Simulation summary

crystal, space group, case, functional, remark, specific surface energy [J/m2], lab value
B1 La1 Li1 Pd6, "P4_2/mmc, #131", (201) facet, r²SCAN, -, 1.4, -
YAuTe2, Cm, (010) surface, r2SCAN+rVV10, -, 0.7, -
As1 Cu12 S16 Sb3, "Amm2, #38", (010) facet, r²SCAN, -, 0.3, -
La2 O7 S1 Sc2 Sr2, "Cmmm, #65", (010) facet, r²SCAN, -, 1.0, -
ordered In0.75Al0.25As, "I-42m, #121", (001) facet, r²SCAN, -, 0.8, -
α-arsenic telluride, "C2/m, #12", (401) facet, r2SCAN+rVV10, -, 0.2, -
K7 Na1 O12 Sn8, "R3, #146", (11-20) facet, r²SCAN, -, 0.5, -
O2 Rb1 Sc1, "P6_3/mmc, #194", (0001) facet, r2SCAN+rVV10, may be polar, 2.6, -
Ag1 Cu1 Pd4, "P-3m1, #164", (01-12) facet, r²SCAN, -, 1.4, -
As1 Bi1 O6 Si1, "P312, #149", (11-22) facet, r²SCAN, -, 0.8, -
Cs1 Ir4 La1 Si4, "P4/mmm, #123", "(001) facet, terminated at a different atomic plane", r²SCAN, -, 0.5, -
Al1 Ga1 Nd1 O6 Y1, "P-1, #2", (010) facet, r²SCAN, -, 1.5, -
calcium fluoride, "Fm-3m, #225", (110) facet, r²SCAN, -, 0.7, CaF2 (Fm-3m): surface energy 0.45 J/m² (298 K)
Li2MgSiTe4, I-4, (103) surface, r2SCAN+rVV10, -, 0.5, -
Ni9 O12 Rh2, "C2/m, #12", (110) facet, r2SCAN+U, -, 1.9, -
Ba2SrSi4, P42/mnm, (110) surface, r²SCAN, -, 0.7, -